First-principles data

At the PBEsol level, monoclinic Al1 N3 Sc2 [#12] ([010]–[100] shear strain: +2.25%) (remark: without LO-TO splitting) shows a highest phonon wavenumber at q = 0 (without LO–TO splitting) of 738 1/cm.
At the SevenNet-l3i5 (machine-learned potential) level, NaLi2F3 [Immm] (remark: without LO-TO splitting) shows a highest phonon wavenumber at q = 0 (without LO–TO splitting) of 487 1/cm.
According to PET-OMAD-S (machine-learned potential), B1 yttrium nitride (remark: without LO-TO splitting) has a highest phonon wavenumber at q = 0 (without LO–TO splitting) of 235 1/cm.
According to r2SCAN, hexagonal Ga3 Pt2 Sr1 [#191] (remark: without LO-TO splitting) has a highest phonon wavenumber at q = 0 (without LO–TO splitting) of 229 1/cm.
At the HSE06 level, orthorhombic In3 Ti5 [#65] (remark: without LO-TO splitting) shows a highest phonon wavenumber at q = 0 (without LO–TO splitting) of 274 1/cm.
According to HSE06, orthorhombic Ag5 Cu1 [#47] (remark: without LO-TO splitting) has a highest phonon wavenumber at q = 0 (without LO–TO splitting) of 163 1/cm.
At the r2SCAN level, trigonal As2 Os3 [#164] ([0001]–[112̄0] shear strain: +3%) (remark: without LO-TO splitting) shows a highest phonon wavenumber at q = 0 (without LO–TO splitting) of 283 1/cm.
According to HSE06, orthorhombic LaGaO3 [Pnma] (+4.5% shear strain between [001] and [010]) (remark: without LO-TO splitting) has a highest phonon wavenumber at q = 0 (without LO–TO splitting) of 710 1/cm.